Computed values

At the PBE+D3 level, orthorhombic InGaAlSb3 in Imm2 (uniaxially strained by -1% along [001]) shows a strain energy Es of 0.470 meV per atom and a longitudinal stress in uniaxial tension (+) or compression (−) of -0.464 GPa.